{"compound": "ordered In0.25Al0.75P", "space_group": "P-43m, No. 215", "system": "chromium-on-indium substitution (Cr_{In}), atomically ordered alloy", "method": "HSE06", "distance between Cr and its nearest neighbor P in the +1 charge state [Å]": 2.34, "magnitude of the Cr displacement from its lattice site for defect charge +1 [Å]": 0.02, "distance between Cr and its nearest neighbor P in the 0 charge state [Å]": 2.39, "magnitude of the Cr displacement from its lattice site for defect charge 0 [Å]": 0.09, "distance between Cr and its nearest neighbor P in the -1 charge state [Å]": 2.43, "magnitude of the Cr displacement from its lattice site for defect charge -1 [Å]": 0.00}
{"compound": "InAlP2", "space_group": "P-4m2", "system": "Cr on In's site", "method": "r2SCAN", "distance between Cr and its nearest neighbor P in the +1 charge state [Å]": 2.34, "magnitude of the Cr displacement from its lattice site for defect charge +1 [Å]": 0.01, "distance between Cr and its nearest neighbor P in the 0 charge state [Å]": 2.38, "magnitude of the Cr displacement from its lattice site for defect charge 0 [Å]": 0.03, "distance between Cr and its nearest neighbor P in the -1 charge state [Å]": 2.40, "magnitude of the Cr displacement from its lattice site for defect charge -1 [Å]": 0.01}